r2SCAN on r2SCAN+rVV10 geometries run on OH-terminated α-cristobalite SiO₂(101) bearing 4.9 single Si–OH groups per square nanometer, Si atom (in a molecule with no bond to the surface; bonded to 4 O) of intact adsorbed Si(OEt)4, adsorbed at an areal density of 0.61/nm² finished: Bader charge of Si (ground state) = 3.20 e, Bader charge of Si (with the core hole, counting its charge) = 3.41 e, adsorbate's gain of Bader electrons with the core hole (which overstates the charge transfer) = 0.07